Computed values

HSE06 run on Tl2Pb2O3 [#166] finished: HSE06 band gap of the free-standing monolayer = 0.65 eV
HSE06 run on SrZnPbAs2 [#166] finished: HSE06 band gap of the free-standing monolayer = 1.18 eV
HSE06 run on BaSn2As2 [#166] finished: HSE06 band gap of the free-standing monolayer = 1.25 eV
the single-layer tool (HSE06, on r2SCAN+rVV10's structure) run on BiInSe2 [#11], orbitals: Bi In Se finished: HSE06 band gap of the free-standing monolayer = 0.99 eV
the single-layer tool (HSE06, on r2SCAN+rVV10's structure) run on InSe2 [#12] finished: HSE06 band gap of the free-standing monolayer = 1.32 eV
the single-layer tool (HSE06, on r2SCAN+rVV10's structure) run on Pb2Bi2O4Se [I4/mmm], orbitals: Bi O Pb Se finished: HSE06 band gap of the free-standing monolayer = 1.44 eV
the single-layer tool (HSE06, on r2SCAN+rVV10's structure) run on AlSi6C7H [#164], orbitals: Al C H Si finished: HSE06 band gap of the free-standing monolayer = 2.93 eV